DFT results

r²SCAN gives InSb in Cmcm (at 1 GPa) a density of states N(E) averaged over approximately EF ± 0.4 eV of 0.366 states/eV per atom.
r2SCAN+D3(BJ) gives Mo3 S6 Se2 W1 in #44 (at 1 GPa) an average electron effective mass of 0.62 m_0.